Compound & Symmetry & System & Functional & Result \\
\hline
YAgOSe & P4/nmm & - & PBEsol & elastic Debye temperature θ$_D$ 307.4 K \\
Pb$_4$STe$_3$ & C2/m & uniaxial strain ∥ [010]: -1.5% & GFN1-xTB (tight binding) & cell volume per atom 27.9 Å³ per atom \\
Pd$_5$Ag & P4/mmm & - & HISS & lowest zone-centre optic mode frequency (negative when imaginary) 58.23 cm-1 \\
VSe2 & P63mc & - & PBEsol+DMFT & maximum PM-phase persistent d-shell moment 0.655 μB; max. instantaneous d moment 1.938 μB; quasiparticle mass renormalization 1.701 \\